Simulation summary

r²SCAN+rVV10 predicts that Tl2AgI3 (R-3) has a mean net atomic charge of Tl from Bader analysis of 0.60 e, a mean net atomic charge of Ag from Bader analysis of 0.34 e and a mean net atomic charge of I from Bader analysis of -0.51 e.

DFT (r2SCAN) predicts that TiVMoCo (P4mm) has an unscreened Drude ħω_p of 3.50 eV, a lowest bare plasma energy over all polarisations of 2.77 eV, a lowest plasmon energy of 12.60 eV, a −ε1/ε2 at 633 nm of 0.10, a fraction of incident sunlight absorbed by an opaque specimen of 37 % and a luminous transmittance T_lum for a 10 nm thin film of 14 %.

r²SCAN+rVV10 predicts that C16H20N2O6 (P-1) has an E_form of -0.29 eV atom⁻¹.

r²SCAN + spin-orbit coupling gives Tl2Zr(AsO4)2 (P-3) a r2SCAN band gap with spin-orbit coupling of 3.98 eV.

r²SCAN+rVV10 predicts that AsTeSe (C2/m) has a conduction-band effective mass of 0.40 m₀.

r²SCAN+rVV10 gives CsRb4H5 (Immm) a nearest-neighbour Rb–H distance of 2.94 angstrom and a nearest-neighbour Cs–H distance of 3.02 angstrom.

r²SCAN+U gives Na3Ni(CO3)(PO4) (P21/m) a number of 2p electrons per oxygen atom in filled states of 5.0 and an occupied O 2p band center relative to the valence band maximum of -2.99 eV.

r²SCAN+rVV10 shifted to the HSE06 gap gives K2LiInAs2 (Cmce) a calculated excess of the optical onset over the energy gap of 0.12 eV, a lowest photon energy with direct absorption coefficient α_dir ≥ 10 μm⁻¹ of 2.39 eV, a coefficient of direct absorption for 589 nm light of 5.7 per μm and a η_max of an ideal 0.5 μm thick solar cell (direct transitions only) of 28.4 %.

DFT (r2SCAN) predicts that GdNiBi (F-43m) has a cell volume per atom of 22.8 Å³ per atom.

DFT (r2SCAN) predicts that CaCuF4 (Pnc2) has a Cu local moment of 0.77 Bohr magnetons.

DFT (r2SCAN) gives BaNiS2 (Cmcm) a shear modulus μ of 25.0 GPa, a Young's modulus of 64.1 GPa, a Poisson ratio (ν) of 0.28, a density ρ of 4.50 g/cm³, a bulk modulus B of 48.8 GPa and an A^U of 0.34. As measured, BaNiS2 (tetragonal, P4/nmm) has a density of 4.94 g/cm³ (single crystal, directly measured density).

DFT (r2SCAN) gives Zr3AuO (Cmcm) a real part of the relative permittivity at 633 nm of 1.1 and an imaginary part of the dielectric constant at a wavelength of 633 nm of 24.